Simulation summary

Q: What does r2SCAN+SOC give for tetragonal MgPt2Ti2(100) [P4/mbm] (11.3 Å thick layer)?
A: The E_surf is 2.28 J/m^2.

Task: estimate the SCAN+rVV10 result for rhombohedral In4P3Sb(11-20) [R3m] (6.4 Å thick layer).
Answer: ionization potential 5.24 eV

Q: What does sX-LDA give for the (100) surface of La4BBrCl4 [C2/m] (8.6 Å film)?
A: The density of states N(E) averaged over approximately E_F ± 0.2 eV is 0.382 states/eV per atom.

Q: What does HSE give for the Ar_i× defect in monoclinic AlInSe2 [Cc] (pure-element reservoirs, 32-atom supercell) (remark: doubtful: it includes the strain energy of another functional's geometry)?
A: The formation enthalpy is 1.95 eV.